{"compound": "amorphous InGaZnO4 of low density (4.75 g/cm³)", "system": "Zn atom (bonded to 4 O at 1.87 to 2.07 Å), defect-free, quenched sample 6", "method": "HSE06 on r2SCAN geometries", "remark": "such values missed their lab check; a learned potential made the glass; the sign means little, as η is near 1", "⁶⁷Zn C_Q [MHz]": 24.5}
{"compound": "amorphous In-Zn oxide (In:Zn = 1:3)", "system": "Zn atom (bonded to 4 O; 3.49 Å from the defect) at an O vacancy holding one H (charge -1; as H on metal; the missing O was bonded to 1 In and 3 Zn; nearest metals Zn at 1.5 Å, Zn at 2.0 Å, Zn at 2.1 Å, In at 2.1 Å and In at 3.5 Å)", "method": "r2SCAN", "remark": "such values missed their lab check; a learned potential made the glass; it may ionize in a larger cell; metals trap two of the electrons, and in HSE06 such forms are almost never as stable as charge +1", "⁶⁷Zn C_Q [MHz]": 20.3, "electric field gradient asymmetry parameter": 0.50}